NH2 adsorbate on Ir(111) predosed with 1.9 hfac per square nanometre, 1.61 nm² cell, hfac: hexafluoroacetylacetonate | rev-vdW-DF2 (remark: the layer rearranges into a higher form than its reference, and a lower one may exist) | net adsorbate charge (Bader partitioning of the electron density) -0.11 e | work function change upon adsorption, ΔΦ -0.14 eV | wavenumber of the stiffest harmonic adsorbate mode 3335 cm⁻¹